Calculated properties

- HfFe2 (space group Fd-3m), spins ferromagnetic: PBE (remark: doubtful: it includes the strain energy of another functional's geometry) formation energy from the elements -0.32 eV atom⁻¹
- Y2Al2BN5 (space group R3m): PET-MAD-S 1.6 (machine-learned potential) formation energy from the elements -1.01 eV atom⁻¹
- MnO4Tl2 (space group #227): PBE+U formation energy from the elements -1.32 eV atom⁻¹
- LaO6RuSnTi (space group #216): PBE formation energy from the elements -2.15 eV atom⁻¹